SevenNet-0 (machine-learned potential) run on CuIrHf (Cmcm) finished: compression modulus = 160 GPa
EAM (force field) run on NiPdPt2Fe2 (P4mm) finished: compression modulus = 191 GPa
r²SCAN run on Hg2SiSe4 (I-42m) finished: compression modulus = 31 GPa
PET-OMat-S (machine-learned potential) run on Ni2TiW5 (P-4m2) finished: compression modulus = 248 GPa